r2SCAN run on WRh3 on Ge(110) finished: interface energy = -0.20 J/m²
r2SCAN run on Ta3B4/Ga2AsP(001) interface finished: interface energy = 1.59 J/m²